First-principles data

Crystal  Symmetry  Method  Atomic volume [Å3/atom]
CaAg2SiS4  No. 31  r²SCAN  23.1
Bi4Sr4K2RbCs  No. 107  PET-OMAD-S+D3(BJ) (machine-learned potential)  42.8
Al5Rh4Ti  No. 123  MS-B86bl  13.9
CoPbKH6  No. 8  MACE-MPA-0 (machine-learned potential)  13.1